ordered ZnSn0.5Si0.5N2 (#31) was studied in r²SCAN, where its rms displacement at 298 K (Zn, a) equals 0.073 Å, its rms displacement at 298 K (Zn, b) equals 0.067 Å, its rms displacement at 298 K (Zn, c) equals 0.071 Å, its rms displacement at 298 K (Sn, a) equals 0.058 Å, its rms displacement at 298 K (Sn, b) equals 0.060 Å and its rms displacement at 298 K (Sn, c) equals 0.060 Å.
Within r2SCAN+rVV10, CoInTiS3 (P21/m) is found to have a rms displacement at 298 K (Ti, a) of 0.111 Å, a rms displacement at 298 K (Ti, b) of 0.080 Å, a rms displacement at 298 K (Ti, c) of 0.114 Å, a rms displacement at 298 K (S, a) of 0.113 Å, a rms displacement at 298 K (S, b) of 0.090 Å and a rms displacement at 298 K (S, c) of 0.120 Å.